formula, case, functional, peak magnitude of the restoring force acting on the Br recoil [eV/Å], vertical rise Δz of Br at maximum force [angstrom], exit angle relative to the surface normal as the bromine breaks free [°], in-plane kinetic energy of Br on leaving the surface [eV], slab kinetic energy as the Br atom clears the surface [eV], maximum atomic displacement in the slab as the Br atom clears the surface [angstrom]
"Si(100)-(2×1), with one Br on each dimer atom", "recoil ejection of Br from the surface, kick along the outward normal to the Br atom, which has 1 Br-Si bond to the surface and is outermost, 1.18 nm² cell at 0 K, one trajectory after a recoil of 4.879 eV", r²SCAN molecular dynamics, 2.36, 0.62, 19, 0.06, 0.68, 0.34